Calculated properties

Formula & System & Method & Remark & ε(+2/+1) above the β-Ga$_2$O$_3$ valence band maximum [eV] & ε(+1/0) above the β-Ga$_2$O$_3$ valence band maximum [eV] \\
\hline
C on O's site with added H near the interface of amorphous SiO2 on β-Ga2O3(-201) & 3.2 Å into the β-Ga2O3 from interface 1 & TASK & one site in one model; a metastable level in HSE06; the same calculation in HSE06 missed its lab check & 1.21 & 1.84 \\